First-principles data

With PET-OMat-S (machine-learned potential), we obtain for InLuSr2Te4 in P2/m a ΔE_f of -1.27 eV/atom.

With DFT (r2SCAN), we obtain for Cu3AsSeS3 in Amm2 a ΔE_f of -0.27 eV/atom.